Simulation summary

VBi3O7 (space group P-1) | r²SCAN | average volume of bismuth atoms by Bader partitioning: 19.6 Å³ | average volume of vanadium atoms by Bader partitioning: 7.5 Å³ | average volume of oxygen atoms by Bader partitioning: 15.1 Å³
In2SnS4 (space group Cmcm) | r²SCAN | average volume of indium atoms by Bader partitioning: 15.4 Å³ | average volume of tin atoms by Bader partitioning: 21.6 Å³ | average volume of sulfur atoms by Bader partitioning: 25.8 Å³
CuPt6Co (space group P4/mmm) | r²SCAN | average volume of cobalt atoms by Bader partitioning: 9.6 Å³ | average volume of platinum atoms by Bader partitioning: 16.0 Å³ | average volume of copper atoms by Bader partitioning: 9.9 Å³
Au6Ge2Bi (space group C2/m) | r²SCAN | average volume of gold atoms by Bader partitioning: 21.4 Å³ | average volume of germanium atoms by Bader partitioning: 15.4 Å³ | average volume of bismuth atoms by Bader partitioning: 24.3 Å³
TiNb4Te8 (space group P63/mmc) | r2SCAN+rVV10 | average volume of titanium atoms by Bader partitioning: 11.6 Å³ | average volume of niobium atoms by Bader partitioning: 16.3 Å³ | average volume of tellurium atoms by Bader partitioning: 32.0 Å³
MgRhAs (space group P4/nmm) | r²SCAN | average volume of magnesium atoms by Bader partitioning: 6.1 Å³ | average volume of rhodium atoms by Bader partitioning: 18.5 Å³ | average volume of arsenic atoms by Bader partitioning: 26.0 Å³
FeInAs2O8 (space group I-4m2) | r2SCAN+U | average volume of iron atoms by Bader partitioning: 7.8 Å³ | average volume of indium atoms by Bader partitioning: 10.4 Å³ | average volume of arsenic atoms by Bader partitioning: 7.7 Å³ | average volume of oxygen atoms by Bader partitioning: 13.0 Å³
BaMgCu2Si2 (space group P-3m1) | r²SCAN | average volume of barium atoms by Bader partitioning: 27.9 Å³ | average volume of magnesium atoms by Bader partitioning: 5.5 Å³ | average volume of copper atoms by Bader partitioning: 18.0 Å³ | average volume of silicon atoms by Bader partitioning: 23.9 Å³
In5Ti5Hf2 (space group C2/m) | r²SCAN | average volume of hafnium atoms by Bader partitioning: 19.1 Å³ | average volume of titanium atoms by Bader partitioning: 14.7 Å³ | average volume of indium atoms by Bader partitioning: 25.0 Å³
C14H16O4Se (space group C2/c) | r2SCAN+rVV10 | average volume of carbon atoms by Bader partitioning: 8.4 Å³ | average volume of hydrogen atoms by Bader partitioning: 6.3 Å³ | average volume of oxygen atoms by Bader partitioning: 15.9 Å³ | average volume of selenium atoms by Bader partitioning: 16.8 Å³
Mn5Si3 (space group I4/mcm) | r²SCAN | average volume of manganese atoms by Bader partitioning: 11.2 Å³ | average volume of silicon atoms by Bader partitioning: 15.0 Å³
Pd6Sr2Ge (space group Fm-3m) | r²SCAN | average volume of strontium atoms by Bader partitioning: 16.7 Å³ | average volume of palladium atoms by Bader partitioning: 20.7 Å³ | average volume of germanium atoms by Bader partitioning: 14.3 Å³
CaSr8Ba4 (space group R-3m) | r²SCAN | average volume of barium atoms by Bader partitioning: 52.6 Å³ | average volume of strontium atoms by Bader partitioning: 56.5 Å³ | average volume of calcium atoms by Bader partitioning: 80.8 Å³
Pt3Rh2Ni3 (space group Immm) | r²SCAN | average volume of nickel atoms by Bader partitioning: 10.1 Å³ | average volume of rhodium atoms by Bader partitioning: 13.8 Å³ | average volume of platinum atoms by Bader partitioning: 16.4 Å³
HgPbCs2O4 (space group C2) | r²SCAN | average volume of cesium atoms by Bader partitioning: 32.9 Å³ | average volume of lead atoms by Bader partitioning: 19.6 Å³ | average volume of mercury atoms by Bader partitioning: 23.2 Å³ | average volume of oxygen atoms by Bader partitioning: 16.8 Å³
AlMnBa2S5 (space group Cmc2_1) | r2SCAN+rVV10 | average volume of barium atoms by Bader partitioning: 25.5 Å³ | average volume of manganese atoms by Bader partitioning: 10.9 Å³ | average volume of aluminum atoms by Bader partitioning: 5.4 Å³ | average volume of sulfur atoms by Bader partitioning: 30.2 Å³
FeCo5Pt6 (space group Immm) | r²SCAN | average volume of iron atoms by Bader partitioning: 9.7 Å³ | average volume of cobalt atoms by Bader partitioning: 10.1 Å³ | average volume of platinum atoms by Bader partitioning: 16.9 Å³
PtCoSi4 (space group P4/mmm) | r²SCAN | average volume of cobalt atoms by Bader partitioning: 13.2 Å³ | average volume of platinum atoms by Bader partitioning: 23.0 Å³ | average volume of silicon atoms by Bader partitioning: 12.1 Å³
ThTl2Te3 (space group C2/m) | r2SCAN+rVV10 | average volume of thallium atoms by Bader partitioning: 32.5 Å³ | average volume of thorium atoms by Bader partitioning: 24.6 Å³ | average volume of tellurium atoms by Bader partitioning: 43.9 Å³
NbPt3Zn2 (space group P4/mmm) | r²SCAN | average volume of niobium atoms by Bader partitioning: 12.9 Å³ | average volume of platinum atoms by Bader partitioning: 18.5 Å³ | average volume of zinc atoms by Bader partitioning: 10.3 Å³
RuScP (space group P-62m) | r²SCAN | average volume of scandium atoms by Bader partitioning: 9.8 Å³ | average volume of ruthenium atoms by Bader partitioning: 17.4 Å³ | average volume of phosphorus atoms by Bader partitioning: 17.4 Å³
NbCoNi6 (space group C2/m) | r²SCAN | average volume of niobium atoms by Bader partitioning: 12.1 Å³ | average volume of cobalt atoms by Bader partitioning: 10.7 Å³ | average volume of nickel atoms by Bader partitioning: 11.4 Å³
Pt4MnSr2Sb3 (space group P-4m2) | r²SCAN | average volume of strontium atoms by Bader partitioning: 18.8 Å³ | average volume of manganese atoms by Bader partitioning: 14.4 Å³ | average volume of platinum atoms by Bader partitioning: 26.2 Å³ | average volume of antimony atoms by Bader partitioning: 22.7 Å³
CsH2 (space group C2/m) | r²SCAN | average volume of cesium atoms by Bader partitioning: 41.6 Å³ | average volume of hydrogen atoms by Bader partitioning: 15.1 Å³
AgRbCs2Cl4 (space group Cmcm) | r2SCAN+rVV10 | average volume of cesium atoms by Bader partitioning: 37.5 Å³ | average volume of rubidium atoms by Bader partitioning: 30.5 Å³ | average volume of silver atoms by Bader partitioning: 24.3 Å³ | average volume of chlorine atoms by Bader partitioning: 36.7 Å³
InAu6Y2 (space group C2/m) | r²SCAN | average volume of yttrium atoms by Bader partitioning: 14.0 Å³ | average volume of gold atoms by Bader partitioning: 22.8 Å³ | average volume of indium atoms by Bader partitioning: 18.2 Å³
C12H16Cl2O3S (space group P-1) | r2SCAN+rVV10 | average volume of carbon atoms by Bader partitioning: 9.6 Å³ | average volume of hydrogen atoms by Bader partitioning: 6.3 Å³ | average volume of oxygen atoms by Bader partitioning: 17.2 Å³ | average volume of sulfur atoms by Bader partitioning: 5.4 Å³ | average volume of chlorine atoms by Bader partitioning: 29.5 Å³
ZrTaTe4 (space group P-3m1) | r2SCAN+rVV10 | average volume of zirconium atoms by Bader partitioning: 14.7 Å³ | average volume of tantalum atoms by Bader partitioning: 16.3 Å³ | average volume of tellurium atoms by Bader partitioning: 35.5 Å³
Y2Ag2Ga3 (space group Cmcm) | r²SCAN | average volume of yttrium atoms by Bader partitioning: 16.8 Å³ | average volume of silver atoms by Bader partitioning: 22.0 Å³ | average volume of gallium atoms by Bader partitioning: 21.9 Å³
monoclinic TlGaS2 (space group C2/c) | r2SCAN+rVV10 | average volume of thallium atoms by Bader partitioning: 29.4 Å³ | average volume of gallium atoms by Bader partitioning: 12.2 Å³ | average volume of sulfur atoms by Bader partitioning: 28.4 Å³
SnPt8La2 (space group Amm2) | r²SCAN | average volume of lanthanum atoms by Bader partitioning: 20.6 Å³ | average volume of platinum atoms by Bader partitioning: 19.9 Å³ | average volume of tin atoms by Bader partitioning: 18.1 Å³
InFe2MnC (space group C2/m) | r²SCAN | average volume of manganese atoms by Bader partitioning: 11.1 Å³ | average volume of iron atoms by Bader partitioning: 11.6 Å³ | average volume of indium atoms by Bader partitioning: 18.6 Å³ | average volume of carbon atoms by Bader partitioning: 10.2 Å³